Simulation summary

rupture of the silicon–oxygen bond of the low-k organosilicate model compound Si(CH$_3$)$_3$-OSiH$_3$ by the OH⁻ anion in an aqueous medium, 3 further explicit waters, etchant at 1 mol/L, associative path by ωB97M-V/C-PCM//B3LYP-D4 (remark: this method missed its lab check) => Gibbs free energy of the reactant complex relative to the separated reactants at 25 °C 41.7 kJ/mol, G$_{rel}$ of the 1st TS (forming Si–O bond, 25 °C, zero at separated reactants) 69.5 kJ/mol, Gibbs free energy of the intermediate (adduct) relative to the separated reactants at 25 °C 62.7 kJ/mol, G(TS2) − G(separated reactants) for the Si–O bond-breaking step at 25 °C 66.0 kJ/mol, G$_{rel}$ of the product complex (25 °C, reference: infinitely separated reactants) 3.2 kJ/mol
cleavage of the Si–O bond of Si(OSiH$_3$)$_2$(CH$_3$)–OSiH$_3$, a molecular model of a low-κ organosilicate dielectric, by HF together with H$_3$PO$_4$ in water, 3 further explicit waters, etchant at 1 mol/L, its parts already together, associative path by r²SCAN-D4/SMD//B3LYP-D4 (remark: this method missed its lab check) => Gibbs free energy of the reactant complex relative to the separated reactants at 25 °C 26.6 kJ/mol, ΔG‡(TS1) vs. separated reactants (Si–F formation + H transfer, 25 °C) 73.3 kJ/mol, free-energy difference at 25 °C (first intermediate, an adduct, minus separated reactants) 59.9 kJ/mol, Gibbs free energy of the second intermediate (adduct) relative to the separated reactants at 25 °C 52.4 kJ/mol, ΔG‡ for Si-O bond cleavage via TS3 measured from the separated reactants at 25 °C 54.6 kJ/mol, G$_{rel}$ of the product complex (25 °C, reference: infinitely separated reactants) 20.0 kJ/mol
aqueous oxidation of the Si-Si bond of SiH(OSiH3)2-SiH3 (a cluster model of silicon's native oxide) by HO2⁻, 3 further explicit waters, etchant at 1 mol/L, multistep oxidation by PBE0-D3(BJ)/SMD//B3LYP-D4 (remark: this method missed its lab check) => Gibbs free energy of the reactant complex relative to the separated reactants at 25 °C 28.0 kJ/mol, Gibbs free energy of the intermediate (adduct) relative to the separated reactants at 25 °C -5.1 kJ/mol, Gibbs free energy of TS2 (Si–O bond formation, Si–Si and O–O bond cleavage) relative to the separated reactants at 25 °C 20.2 kJ/mol, G$_{rel}$ of the product complex (25 °C, reference: infinitely separated reactants) -533.4 kJ/mol
cleavage by aqueous H$_3$PO$_4$ of the Ta–N bond in a TaO(OH)$_2$-NHTaO(OH)$_2$ cluster modeling the oxidized surface of tantalum nitride, 3 further explicit waters, etchant at 1 mol/L, a path on which the metal first binds the new group by LC-ωPBE-D3(BJ)/SMD//B3LYP-D4 (remark: this method missed its lab check; includes the metal's uptake of water; the metal may hold too few waters; forms with a further bridge, which can be much lower, were left out) => Gibbs free energy of the reactant complex relative to the separated reactants at 25 °C -103.1 kJ/mol, G$_{rel}$ of the 1st TS (forming Ta–O bond, 25 °C, zero at separated reactants) -85.4 kJ/mol, ΔG(separated reactants → intermediate) at 25 °C, with the bond still intact and a new ligand other than water on the metal -137.9 kJ/mol, G(TS2) − G(separated reactants) for the Ta–N bond-breaking step at 25 °C -92.1 kJ/mol, G$_{rel}$ of the product complex (25 °C, reference: infinitely separated reactants) -178.4 kJ/mol
HF-induced splitting of the Si–N bond in a water-solvated silicon nitride cluster (Si(NH$_2$)$_3$-NHSi(NH$_2$)$_3$), 3 further explicit waters, etchant at 1 mol/L, associative path by ωB97M-V/SMD//B3LYP-D4 (remark: this method missed its lab check) => Gibbs free energy of the reactant complex relative to the separated reactants at 25 °C -13.0 kJ/mol, G$_{rel}$ of the 1st TS (forming Si–F bond, 25 °C, zero at separated reactants) 16.9 kJ/mol, free-energy difference at 25 °C (first intermediate, an adduct, minus separated reactants) -46.1 kJ/mol, Gibbs free energy of the second intermediate (adduct) relative to the separated reactants at 25 °C -3.6 kJ/mol, TS3 free energy referenced to the free reactants (H transfer, 25 °C) 7.3 kJ/mol, Gibbs free energy change for forming the third intermediate (adduct) from the isolated reactants at 25 °C -24.3 kJ/mol
HF-assisted Si(NH$_2$)$_2$F-NHSiH$_3$ + H2O reaction (aqueous Si–N cleavage, silicon nitride cluster model), 3 further explicit waters, etchant at 1 mol/L, associative path by ωB97M-V/C-PCM//B3LYP-D4 (remark: this method missed its lab check) => Gibbs free energy of the reactant complex relative to the separated reactants at 25 °C 22.7 kJ/mol, G$_{rel}$ of the 1st TS (forming Si–O bond, 25 °C, zero at separated reactants) 37.4 kJ/mol, free-energy difference at 25 °C (first intermediate, an adduct, minus separated reactants) 5.4 kJ/mol, G$_{rel}$ of the 2nd TS (3 H transfers, T = 25 °C, zero at isolated reactants) 42.0 kJ/mol, Gibbs free energy of the second intermediate (adduct) relative to the separated reactants at 25 °C -18.3 kJ/mol, ΔG(separated reactants → TS3) at 25 °C with 2 H transfers in TS3 -0.1 kJ/mol
aqueous cleavage of the Si-Si bond of SiH2(OH)-SiH2BH3⁻ (a cluster model of boron-doped silicon) by HF, 3 further explicit waters, etchant at 1 mol/L, associative path by ωB97M-V/SMD//B3LYP-D4 (remark: this method missed its lab check) => Gibbs free energy of the reactant complex relative to the separated reactants at 25 °C 21.8 kJ/mol, Gibbs free energy of the intermediate (adduct) relative to the separated reactants at 25 °C 72.9 kJ/mol, G(TS2) − G(separated reactants) for Si–Si cleavage with H transfer at 25 °C 136.8 kJ/mol, G$_{rel}$ of the product complex (25 °C, reference: infinitely separated reactants) -99.1 kJ/mol
Si–O bond cleavage in Si(OH)$_3$-OSiH$_3$ (a cluster model of SiO$_2$) by HF in aqueous solution, 6 further explicit waters, etchant at 1 mol/L, associative path by PBE0-D3(BJ)/SMD//B3LYP-D4 (remark: this method missed its lab check) => Gibbs free energy of the reactant complex relative to the separated reactants at 25 °C 12.5 kJ/mol, G$_{rel}$ of the 1st TS (forming Si–F bond, 25 °C, zero at separated reactants) 59.6 kJ/mol, free-energy difference at 25 °C (first intermediate, an adduct, minus separated reactants) 40.6 kJ/mol, relative Gibbs energy of TS2 (hydrogen transfer, 25 °C, separated reactants as zero) 41.8 kJ/mol, Gibbs free energy of the second intermediate (adduct) relative to the separated reactants at 25 °C 44.3 kJ/mol, G$_{rel}$ of the product complex (25 °C, reference: infinitely separated reactants) 9.7 kJ/mol
GeH(GeH$_3$)$_2$-H oxidation at the Ge-H bond (Ge cluster model, oxidant: Br$_2$, solvent: water), 3 further explicit waters, etchant at 1 mol/L by LC-ωPBE-D3(BJ)/SMD//B3LYP-D4 (remark: this method missed its lab check) => Gibbs free energy of the reactant complex relative to the separated reactants at 25 °C 56.7 kJ/mol, G$_{rel}$ of the product complex (25 °C, reference: infinitely separated reactants) -208.8 kJ/mol
attack of HF$_2$⁻, accompanied by NH$_4$⁺, that cleaves the Si–O bond of Si(OH)F$_2$-OSi(OH)$_3$ (a molecular model of SiO$_2$) in water, 3 further explicit waters, etchant at 1 mol/L, its parts already together, associative path by LC-ωPBE-D3(BJ)/SMD//B3LYP-D4 (remark: this method missed its lab check) => Gibbs free energy of the reactant complex relative to the separated reactants at 25 °C 3.5 kJ/mol, G$_{rel}$ of the 1st TS (forming Si–F bond, 25 °C, zero at separated reactants) 20.9 kJ/mol, free-energy difference at 25 °C (first intermediate, an adduct, minus separated reactants) -5.5 kJ/mol, relative Gibbs energy of TS2 (Si-F formation and H transfer, 25 °C, separated reactants = 0) 33.9 kJ/mol, Gibbs free energy of the second intermediate (adduct) relative to the separated reactants at 25 °C 16.7 kJ/mol, Gibbs free energy change for forming the third intermediate (adduct) from the isolated reactants at 25 °C 4.8 kJ/mol
aqueous cleavage of the Al-F bond of AlF2(H2O)3-F by F⁻, 3 further explicit waters, etchant at 1 mol/L, a path on which the metal first binds the new group by ωB97M-V/C-PCM//B3LYP-D4 (remark: this method missed its lab check) => Gibbs free energy of the reactant complex relative to the separated reactants at 25 °C -20.1 kJ/mol, G$_{rel}$ of the 1st TS (forming Al–F bond, 25 °C, zero at separated reactants) 9.9 kJ/mol, ΔG(separated reactants → intermediate) at 25 °C, with the bond still intact and a new ligand other than water on the metal -38.4 kJ/mol, G(TS2) − G(separated reactants) for the Al–F bond-breaking step at 25 °C 8.1 kJ/mol, G$_{rel}$ of the product complex (25 °C, reference: infinitely separated reactants) -16.8 kJ/mol
the aqueous oxidation of the Si-H bond of Si(GeH3)(SiH3)2-H (a cluster model of SiGe) by peracetic acid, 3 further explicit waters, etchant at 1 mol/L, one-step oxidation by ωB97M-V/SMD//B3LYP-D4 (remark: this method missed its lab check) => Gibbs free energy of the reactant complex relative to the separated reactants at 25 °C 23.0 kJ/mol, G$_{rel}$ of the product complex (25 °C, reference: infinitely separated reactants) -385.2 kJ/mol
the aqueous oxidation of the Si-H bond of Si(SiH3)3-H (a cluster model of silicon) by HO2⁻, 3 further explicit waters, etchant at 1 mol/L, multistep oxidation by DLPNO-CCSD(T)/CBS//B3LYP-D4 plus ωB97M-V/SMD solvation (remark: this method missed its lab check) => Gibbs free energy of the reactant complex relative to the separated reactants at 25 °C 26.0 kJ/mol, G$_{rel}$ of the 1st TS (forming Si–O bond, 25 °C, zero at separated reactants) 40.5 kJ/mol, Gibbs free energy of the intermediate (adduct) relative to the separated reactants at 25 °C 31.0 kJ/mol, TS2 free energy relative to the sum of the isolated reactants (H-O forms as Si-H and O-O break with H transfer, T = 25 °C) 77.6 kJ/mol, G$_{rel}$ of the product complex (25 °C, reference: infinitely separated reactants) -417.6 kJ/mol
F⁻-induced Si–O bond scission in the SiO$_2$ model cluster Si(OSiH$_3$)F$_2$-OSiH$_3$ in water, 3 further explicit waters, etchant at 1 mol/L, associative path by r²SCAN-D4/SMD//B3LYP-D4 (remark: this method missed its lab check) => Gibbs free energy of the reactant complex relative to the separated reactants at 25 °C 13.9 kJ/mol, free-energy difference at 25 °C (first intermediate, an adduct, minus separated reactants) -10.1 kJ/mol, Gibbs free energy of TS2 (Si–O bond formation) relative to the separated reactants at 25 °C 11.2 kJ/mol, Gibbs free energy of the second intermediate (adduct) relative to the separated reactants at 25 °C 3.4 kJ/mol, ΔG(separated reactants → TS3) at 25 °C with 3 H transfers in TS3 31.0 kJ/mol, Gibbs free energy change for forming the third intermediate (adduct) from the isolated reactants at 25 °C 27.0 kJ/mol
Si(NHSiH$_3$)$_2$F-NHSiH$_3$ + N(CH$_3$)$_4$⁺/OH⁻ reaction in water (Si–N cleavage, silicon nitride cluster model), 3 further explicit waters, etchant at 1 mol/L, its parts already together, associative path by ωB97M-V/C-PCM//B3LYP-D4 (remark: this method missed its lab check) => Gibbs free energy of the reactant complex relative to the separated reactants at 25 °C 18.1 kJ/mol, G$_{rel}$ of the 1st TS (forming Si–O bond, 25 °C, zero at separated reactants) 32.5 kJ/mol, free-energy difference at 25 °C (first intermediate, an adduct, minus separated reactants) -30.5 kJ/mol, Gibbs free energy of the second intermediate (adduct) relative to the separated reactants at 25 °C 17.3 kJ/mol, ΔG(isolated reactants → TS3) at 25 °C with Si-N bond breaking and H transfer in TS3 25.7 kJ/mol, G$_{rel}$ of the product complex (25 °C, reference: infinitely separated reactants) -38.3 kJ/mol
the aqueous cleavage of the Ge-Si bond of Ge(SiH3)(OH)2-SiH3 (a cluster model of SiGe) by HF with H3O⁺, 3 further explicit waters, etchant at 1 mol/L, its parts already together, associative path by PBE0-D3(BJ)/SMD//B3LYP-D4 (remark: this method missed its lab check) => Gibbs free energy of the reactant complex relative to the separated reactants at 25 °C 3.1 kJ/mol, ΔG‡(TS1) vs. separated reactants (Ge–F formation + H transfer, 25 °C) 19.8 kJ/mol, free-energy difference at 25 °C (first intermediate, an adduct, minus separated reactants) 6.0 kJ/mol, G(INT2) − G(separated reactants) at 25 °C (bond broken, new group on the center) 158.2 kJ/mol, G$_{rel}$ of the product complex (25 °C, reference: infinitely separated reactants) -13.4 kJ/mol
reaction of the OH⁻ anion with Hf(OH)$_3$–OHf(OH)$_3$ (model compound for HfO$_2$) that cleaves the Hf–O linkage in water, 2 further explicit waters, etchant at 1 mol/L, hydrolysis by LC-ωPBE-D3(BJ)/SMD//B3LYP-D4 (remark: this method missed its lab check; includes the metal's uptake of water; the metal may hold too few waters; forms with a further bridge, which can be much lower, were left out) => Gibbs free energy of the reactant complex relative to the separated reactants at 25 °C -114.7 kJ/mol, ΔG$_{TS}$ relative to the free reactants for Hf–O bond scission at 25 °C -57.4 kJ/mol, G$_{rel}$ of the product complex (25 °C, reference: infinitely separated reactants) -68.9 kJ/mol
Ge-H bond cleavage in GeH$_2$(SiH$_3$)-H (SiGe cluster model) by aqueous HF$_2$⁻, 3 further explicit waters, etchant at 1 mol/L, direct path with no adduct by DLPNO-CCSD(T)/CBS//B3LYP-D4 plus ωB97M-V/SMD solvation (remark: this method missed its lab check) => Gibbs free energy of the reactant complex relative to the separated reactants at 25 °C 30.4 kJ/mol, free energy barrier measured from the isolated reactants at 25 °C for forming Ge–F and breaking Ge–H with H transfer 147.4 kJ/mol, G$_{rel}$ of the product complex (25 °C, reference: infinitely separated reactants) 31.3 kJ/mol
aqueous cleavage of the Si-N bond of SiH2(NH2)-NHSiH3 (a cluster model of hydrogen-rich nitride or polysilazane) by F⁻, 3 further explicit waters, etchant at 1 mol/L, associative path by ωB97M-V/C-PCM//B3LYP-D4 (remark: this method missed its lab check) => Gibbs free energy of the reactant complex relative to the separated reactants at 25 °C 29.5 kJ/mol, G$_{rel}$ of the 1st TS (forming Si–F bond, 25 °C, zero at separated reactants) 50.0 kJ/mol, free-energy difference at 25 °C (first intermediate, an adduct, minus separated reactants) 30.8 kJ/mol, relative Gibbs energy of TS2 (hydrogen transfer, 25 °C, separated reactants as zero) 44.1 kJ/mol, Gibbs free energy of the second intermediate (adduct) relative to the separated reactants at 25 °C 28.8 kJ/mol, G$_{rel}$ of the 3rd TS (Si-O bond-forming step, T = 25 °C, zero at separated reactants) 66.2 kJ/mol
aqueous cleavage of the B-O bond of [B(OH)3-OSiH3]⁻ (a cluster model of borosilicate glass) by HF with H3O⁺, 3 further explicit waters, etchant at 1 mol/L, its parts already together, dissociative path by r²SCAN-D4/SMD//B3LYP-D4 (remark: this method missed its lab check) => Gibbs free energy of the reactant complex relative to the separated reactants at 25 °C -39.1 kJ/mol, Gibbs energy of the first transition state relative to the separated reactants (B-O breaks, 25 °C) -15.3 kJ/mol, G$_{rel}$ of the intermediate (bond cleaved without replacement, T = 25 °C, isolated reactants as zero) -50.8 kJ/mol, relative Gibbs energy of TS2 (B-F formation and H transfer, 25 °C, separated reactants = 0) -22.5 kJ/mol, G$_{rel}$ of the product complex (25 °C, reference: infinitely separated reactants) -47.1 kJ/mol
In–P bond cleavage in In(OH)$_2$(H$_2$O)-PH$_2$ (a cluster model of InP) by HF in aqueous solution, 3 further explicit waters, etchant at 1 mol/L, a path on which the metal first binds the new group by ωB97M-V/C-PCM//B3LYP-D4 (remark: this method missed its lab check; includes the metal's uptake of water; the metal may hold too few waters) => Gibbs free energy of the reactant complex relative to the separated reactants at 25 °C -28.0 kJ/mol, Gibbs free energy of the first transition state (H transfer) relative to the separated reactants at 25 °C 50.5 kJ/mol, Gibbs energy of the first intermediate relative to the separated reactants (with the bond whole and no new group other than water on the metal, 25 °C) 4.5 kJ/mol, ΔG(separated reactants → Int2) at 25 °C, with the bond still intact and a new ligand other than water on the metal -20.1 kJ/mol, ΔG‡ for In-P bond cleavage via TS3 measured from the separated reactants at 25 °C -9.6 kJ/mol, G$_{rel}$ of the product complex (25 °C, reference: infinitely separated reactants) -12.1 kJ/mol
hydrolysis of the In–N bond in the InN cluster model In(OH)$_2$(H$_2$O)-NHIn(OH)$_2$(H$_2$O) by H2O in aqueous solution, 3 further explicit waters, in pure water, hydrolysis by PBE0-D3(BJ)/SMD//B3LYP-D4 (remark: this method missed its lab check; includes the metal's uptake of water; the metal may hold too few waters; forms with a further bridge, which can be much lower, were left out) => Gibbs free energy of the reactant complex relative to the separated reactants at 25 °C -28.1 kJ/mol, ΔG$_{TS}$ relative to the free reactants for In–N bond scission at 25 °C 28.7 kJ/mol, G$_{rel}$ of the product complex (25 °C, reference: infinitely separated reactants) -26.7 kJ/mol
aqueous cleavage of the Si-O bond of Si(OH)2(O⁻)-OSiH3 (a cluster model of SiO2 in an alkali) by water (helped by H3PO4), 3 further explicit waters, etchant at 1 mol/L, associative path by LC-ωPBE-D3(BJ)/SMD//B3LYP-D4 (remark: this method missed its lab check) => Gibbs free energy of the reactant complex relative to the separated reactants at 25 °C -54.6 kJ/mol, G$_{rel}$ of the 1st TS (forming Si–O bond, 25 °C, zero at separated reactants) -7.6 kJ/mol, free-energy difference at 25 °C (first intermediate, an adduct, minus separated reactants) -14.9 kJ/mol, Gibbs free energy of the second intermediate (adduct) relative to the separated reactants at 25 °C -8.7 kJ/mol, Gibbs free energy change for forming the third intermediate (adduct) from the isolated reactants at 25 °C -1.8 kJ/mol, ΔG(TS4) vs. separated reactants (Si–O cleavage, 25 °C) 3.3 kJ/mol
aqueous oxidation of the Si-Si bond of Si(OSiH3)3-SiH3 (a cluster model of silicon under its native oxide) by H2O2, 3 further explicit waters, etchant at 1 mol/L, one-step oxidation by ωB97M-V/SMD//B3LYP-D4 (remark: this method missed its lab check) => Gibbs free energy of the reactant complex relative to the separated reactants at 25 °C 40.3 kJ/mol, Gibbs energy of the transition state relative to the separated reactants (2 Si-O bonds form, Si-Si breaks, O-O breaks and 4 H transfers, 25 °C) 114.8 kJ/mol, G$_{rel}$ of the product complex (25 °C, reference: infinitely separated reactants) -512.7 kJ/mol
Al–N bond cleavage in Al(OH)$_2$(H$_2$O)-NHAl(OH)$_2$(H$_2$O) (a cluster model of AlN) by H$_2$SO$_4$ in aqueous solution, 3 further explicit waters, etchant at 1 mol/L, its parts already together, a path on which the metal first binds the new group by PBE0-D3(BJ)/SMD//B3LYP-D4 (remark: this method missed its lab check; includes the metal's uptake of water; the metal may hold too few waters; forms with a further bridge, which can be much lower, were left out) => Gibbs free energy of the reactant complex relative to the separated reactants at 25 °C -43.0 kJ/mol, ΔG‡(TS1) vs. separated reactants (Al–O formation + H transfer, 25 °C) -32.9 kJ/mol, ΔG(separated reactants → intermediate) at 25 °C, with the bond still intact and a new ligand other than water on the metal -86.9 kJ/mol, G(TS2) − G(separated reactants) for the Al–N bond-breaking step at 25 °C -7.1 kJ/mol, G$_{rel}$ of the product complex (25 °C, reference: infinitely separated reactants) -102.4 kJ/mol
aqueous cleavage of the B-N bond of B(OH)2-NHB(NH2)2 (a cluster model of boron nitride) by HF, 3 further explicit waters, etchant at 1 mol/L, associative path by DLPNO-CCSD(T)/CBS//B3LYP-D4 plus ωB97M-V/SMD solvation (remark: this method missed its lab check) => Gibbs free energy of the reactant complex relative to the separated reactants at 25 °C 13.9 kJ/mol, G$_{rel}$ of the 1st TS (forming B–F bond, 25 °C, zero at separated reactants) 69.3 kJ/mol, Gibbs free energy of the intermediate (adduct) relative to the separated reactants at 25 °C -8.5 kJ/mol, G(TS2) − G(separated reactants) for the B–N bond-breaking step at 25 °C 15.4 kJ/mol, G$_{rel}$ of the product complex (25 °C, reference: infinitely separated reactants) -10.3 kJ/mol
the aqueous cleavage of the Si-O bond of SiF3-OAs(OH)2 (a cluster model of arsenic-doped oxide) by H3PO4, 3 further explicit waters, etchant at 1 mol/L, associative path by PBE0-D3(BJ)/SMD//B3LYP-D4 (remark: this method missed its lab check) => Gibbs free energy of the reactant complex relative to the separated reactants at 25 °C 7.8 kJ/mol, G$_{rel}$ of the 1st TS (forming Si–O bond, 25 °C, zero at separated reactants) 23.5 kJ/mol, free-energy difference at 25 °C (first intermediate, an adduct, minus separated reactants) 11.4 kJ/mol, Gibbs free energy of TS2 (Si–O bond formation) relative to the separated reactants at 25 °C 39.4 kJ/mol, Gibbs free energy of the second intermediate (adduct) relative to the separated reactants at 25 °C 29.5 kJ/mol, Gibbs free energy change for forming the third intermediate (adduct) from the isolated reactants at 25 °C 22.8 kJ/mol
the aqueous cleavage of the In-O bond of In(OH)F(H2O)-OIn(OH)2(H2O) (a cluster model of In2O3) by H3PO4, 3 further explicit waters, etchant at 1 mol/L, a path on which the metal first binds the new group by LC-ωPBE-D3(BJ)/SMD//B3LYP-D4 (remark: this method missed its lab check; includes the metal's uptake of water; the metal may hold too few waters; forms with a further bridge, which can be much lower, were left out) => Gibbs free energy of the reactant complex relative to the separated reactants at 25 °C -82.0 kJ/mol, G$_{rel}$ of the 1st TS (forming In–O bond, 25 °C, zero at separated reactants) -68.8 kJ/mol, ΔG(separated reactants → intermediate) at 25 °C, with the bond still intact and a new ligand other than water on the metal -110.9 kJ/mol, G(TS2) − G(separated reactants) for the In–O bond-breaking step at 25 °C -67.3 kJ/mol, G$_{rel}$ of the product complex (25 °C, reference: infinitely separated reactants) -79.4 kJ/mol
the aqueous cleavage of the In-As bond of In(OH)2(H2O)-AsH2 (a cluster model of InAs) by HBr, 3 further explicit waters, etchant at 1 mol/L, its parts already together, a path on which the metal first binds the new group by r²SCAN-D4/SMD//B3LYP-D4 (remark: this method missed its lab check; includes the metal's uptake of water; the metal may hold too few waters) => Gibbs free energy of the reactant complex relative to the separated reactants at 25 °C -55.8 kJ/mol, G$_{rel}$ of the 1st TS (forming In–Br bond, 25 °C, zero at separated reactants) -37.5 kJ/mol, ΔG(INT1) at 25 °C relative to separated reactants (scissile bond intact, incoming non-water ligand coordinated to the metal) -75.8 kJ/mol, G$_{rel}$ of the 2nd TS (3 H transfers, T = 25 °C, zero at isolated reactants) 14.4 kJ/mol, ΔG(separated reactants → Int2) at 25 °C, with the bond still intact and a new ligand other than water on the metal -18.8 kJ/mol, ΔG‡ for In-As bond cleavage via TS3 measured from the separated reactants at 25 °C -7.3 kJ/mol
aqueous cleavage of the In-O bond of In(OH)2(H2O)-OGa(OH)2(H2O) (a cluster model of an oxide of In, Ga, Zn or Sn, such as IGZO or ITO) by HF with H3O⁺, 3 further explicit waters, etchant at 1 mol/L, its parts already together, a path on which the metal first binds the new group by LC-ωPBE-D3(BJ)/SMD//B3LYP-D4 (remark: this method missed its lab check; includes the metal's uptake of water; the metal may hold too few waters; forms with a further bridge, which can be much lower, were left out) => Gibbs free energy of the reactant complex relative to the separated reactants at 25 °C -110.8 kJ/mol, G$_{rel}$ of the 1st TS (forming In–F bond, 25 °C, zero at separated reactants) -75.2 kJ/mol, ΔG(separated reactants → intermediate) at 25 °C, with the bond still intact and a new ligand other than water on the metal -120.0 kJ/mol, G(TS2) − G(separated reactants) for the In–O bond-breaking step at 25 °C -67.6 kJ/mol, G$_{rel}$ of the product complex (25 °C, reference: infinitely separated reactants) -111.0 kJ/mol
oxidation of the germanium model compound Ge(GeH$_3$)F$_2$–GeH$_3$ at its Ge–Ge bond by the HO$_2$⁻ anion in water, 3 further explicit waters, etchant at 1 mol/L, multistep oxidation by ωB97M-V/SMD//B3LYP-D4 (remark: this method missed its lab check) => Gibbs free energy of the reactant complex relative to the separated reactants at 25 °C 12.4 kJ/mol, Gibbs free energy of the intermediate (adduct) relative to the separated reactants at 25 °C -26.7 kJ/mol, G$_{rel}$ of the product complex (25 °C, reference: infinitely separated reactants) -418.1 kJ/mol
the aqueous cleavage of the Ga-As bond of Ga(OH)2(H2O)-AsH2 (a cluster model of GaAs) by OH⁻, 4 further explicit waters, etchant at 1 mol/L, hydrolysis by PBE0-D3(BJ)/SMD//B3LYP-D4 (remark: this method missed its lab check; includes the metal's uptake of water; the metal may hold too few waters) => Gibbs free energy of the reactant complex relative to the separated reactants at 25 °C -53.2 kJ/mol, Gibbs energy of the intermediate relative to the separated reactants (with the bond broken and no new group other than water on the metal, 25 °C) 16.8 kJ/mol, relative Gibbs energy of TS2 (hydrogen transfer, 25 °C, separated reactants as zero) 18.8 kJ/mol, G$_{rel}$ of the product complex (25 °C, reference: infinitely separated reactants) -37.9 kJ/mol